Simulation summary

MgTi2Pt2 in P4/mbm, (101) surface, 9.6 Å film; HSE12s; calculated band gap: 0.0 eV
ZnIrSr2(11-20) in R3m, 19.5 Å slab; vdW-DF (remark: doubtful: it includes the strain energy of another functional's geometry); surface energy: 0.8 J/m2
CrB2 in P6_3/mmc, neutral V_Cr, 48-atom supercell; MS1; density of states within about 0.4 eV of the Fermi level: 0.321 states/eV per atom
GaHg2CsTe4(001) in I222, 14.1 Å slab; HSE06; calculated smallest direct gap: 2.249 eV
AlAu4(101) in I4/m, 11.6 Å slab; BLYP; density of states within about 0.2 eV of the Fermi level: 0.310 states/eV per atom
NbTaK2O6 in Imm2, neutral V_O (site 2 of 3), pure-element reservoirs, 30-atom supercell; TM (remark: doubtful: it includes the strain energy of another functional's geometry); defect formation energy: 6.0 eV
Ga4P2AsSb in P-4m2, neutral As-on-P antisite, 32-atom cell; PBEsol; calculated widest gap near the Fermi level: 0.435 eV; calculated gap between filled and empty levels: 0.435 eV
ordered Sn0.2Si0.3Ge0.5 in Cm; optB88-vdW; calculated gap between filled and empty levels: 0.180 eV
ZnMgSr(11-20) in P-6m2, 4.8 Å slab; r2SCAN; surface energy: 0.6 J/m2
NbW2TiO8(010) in Cmm2, 6.9 Å slab; PBEsol; work function: 4.9 eV
Rh6MnTa in P4/mmm, Hf_Ta, 1 out of 4; PET-OMat-S (machine-learned potential); substitution energy: -0.5 eV
Zr4ZnGaC2 in P-6m2, (11-20) surface, 6.6 Å film; HSE06 (remark: doubtful: it includes the strain energy of another functional's geometry); surface energy: 2.0 J/m2
pyrochlore In2Si2O7, Ge_O (4-fold site), 1 out of 28; PBEsol+D3(BJ) (remark: doubtful: it includes the strain energy of another functional's geometry); substitution energy: 8.5 eV
L12 Pd3Ti in Pm-3m, Co_Pd, 1 out of 24; r2SCAN (remark: doubtful); density of states within about 0.4 eV of the Fermi level: 0.302 states/eV per atom
Mo2S2SeTe in Pm, 2D slab, 1-layer slab; r2SCAN (remark: doubtful); electron affinity: 3.8 eV
NiRh3 in I4/mmm; PET-OMat-S (machine-learned potential); lowest optical phonon at the zone centre (negative if imaginary): 167.2 cm⁻¹
Hg3Ce in P6_3/mmc; r2SCAN (remark: doubtful); volume: 25 Å³/atom
FeUSi in Pnma, Co_Fe, 1 out of 8; PBEsol; substitution energy: -0.1 eV
Ba2SrInO in P4/mmm; r2SCAN; density of states within about 0.4 eV of the Fermi level: 0.618 states/eV per atom
Ga4Co5Ge in P4/mmm; r2SCAN (remark: doubtful); energy of formation: -0.1 eV/atom
KBr3(11-20) in R-3m, 10.6 Å slab; HSE06; electron affinity: 3.9 eV
Pd4Hf3Si4 in Immm; rSCAN; density of states within about 0.4 eV of the Fermi level: 0.306 states/eV per atom
CrMo4Ta3(110) in P4/mmm, 6.7 Å slab; r2SCAN; work function: 4.7 eV
Pd2AgZn6 in P-62m, (10-10) surface, 19.2 Å film; r2SCAN+SOC; density of states within about 0.2 eV of the Fermi level: 0.309 states/eV per atom